Formula, Theory, Remark, Result
amorphous Zr39Ti35Si26 oxide, r²SCAN, a learned potential made the glass, low-frequency dielectric constant 16.600
amorphous GeAsTeSe (atomic ratio Ge:As:Te:Se = 28:23:30:19), r2SCAN with HSE06's shift, a learned potential made the glass, index of refraction (n) for 1550 nm light 3.903